CsCl-type FeV, (001) plane strained biaxially by -1.5%, remaining dimensions unchanged / LDA / electronic density of states near the Fermi level (within about 0.2 eV): 1.511 states/eV per atom / Fermi-surface average of vF: 2.585 10⁵ m/s / spin polarisation of the electronic states near the Fermi level: 56.06 % / largest local spin magnetic moment μ_spin: 0.674 Bohr magnetons [lab value: unstrained FeV (Pm-3m): ordered moment = 0.9 μB (for Fe, ordered alloy, sublattice average, slight atomic disorder, neutron diffraction)]
trigonal ordered SnS0.5SeTe0.5 (P3m1), (0001) in-plane biaxial strain of +1% / PBE+D3(BJ) / electronic density of states near the Fermi level (within about 0.2 eV): 0.217 states/eV per atom / energy relative to the unstrained structure: 1.521 meV/atom / ⟨σ∥⟩ (tension positive): 0.952 GPa
In2AlNAs2 (P3m1) / PBE / electronic density of states near the Fermi level (within about 0.2 eV): 0.111 states/eV per atom
orthorhombic HAuO2 (Pmn2_1) / LAK (remark: doubtful: the cell's symmetry or starting geometry may have kept it from a lower structure) / electronic density of states near the Fermi level (within about 0.2 eV): 0.362 states/eV per atom
double perovskite MoCoBa2O6, (001) in-plane biaxial strain of +2% / SCAN (remark: doubtful: the cells may differ in a second way, such as a distortion that only some of them made, so their differences needn't come from the stated change) / electronic density of states near the Fermi level (within about 0.2 eV): 0.301 states/eV per atom
TaMnRuAl (F-43m), -1% biaxial strain in the (001) plane / PBE / electronic density of states near the Fermi level (within about 0.2 eV): 0.829 states/eV per atom / Fermi-surface average of vF: 2.119 10⁵ m/s / spin polarisation of the electronic states near the Fermi level: -87.96 % / largest local spin magnetic moment μ_spin: 0.947 Bohr magnetons / energy relative to the unstrained structure: 3.199 meV/atom / ⟨σ∥⟩ (tension positive): -3.737 GPa
orthorhombic lithium gallium disulfide (Pmmm), with the lattice vectors of LiAlS2 / PBEsol (remark: doubtful) / electronic density of states near the Fermi level (within about 0.2 eV): 0.072 states/eV per atom
L10 CuNi, (100) in-plane biaxial strain of +1.5% / LDA (remark: doubtful) / electronic density of states near the Fermi level (within about 0.2 eV): 1.077 states/eV per atom
orthorhombic aluminium antimonide (Cmcm), +1.5% axial strain in the [010] direction / revPBE / electronic density of states near the Fermi level (within about 0.2 eV): 0.426 states/eV per atom / energy relative to the unstrained structure: -0.089 meV/atom / uniaxial tensile stress (negative in compression): 0.070 GPa
rock-salt titanium(III) nitride (Fm-3m), (110) in-plane biaxial strain of +1.5% / RPBE / electronic density of states near the Fermi level (within about 0.2 eV): 0.439 states/eV per atom / Fermi-surface average of vF: 6.799 10⁵ m/s
orthorhombic Sn2PdAu5 (Pmm2) / LDA / electronic density of states near the Fermi level (within about 0.2 eV): 0.291 states/eV per atom
orthorhombic Co5Fe3 (Pmm2) / PBE / electronic density of states near the Fermi level (within about 0.2 eV): 0.879 states/eV per atom / spin polarisation of the electronic states near the Fermi level: -66.49 % / largest local spin magnetic moment μ_spin: 2.722 Bohr magnetons
FeIr6Pt (P4/mmm) / PBE / electronic density of states near the Fermi level (within about 0.2 eV): 1.231 states/eV per atom / spin polarisation of the electronic states near the Fermi level: 21.36 % / largest local spin magnetic moment μ_spin: 2.551 Bohr magnetons
tetragonal Ni2Ir3CoSi3 (I-4m2) / PBEsol / electronic density of states near the Fermi level (within about 0.2 eV): 1.069 states/eV per atom / spin polarisation of the electronic states near the Fermi level: -27.25 % / largest local spin magnetic moment μ_spin: 0.781 Bohr magnetons
PbCaNb2O6 (P4/mmm) / optB86b-vdW / electronic density of states near the Fermi level (within about 0.2 eV): 0.328 states/eV per atom
WMo7 (P2/m) / PBE / electronic density of states near the Fermi level (within about 0.2 eV): 0.640 states/eV per atom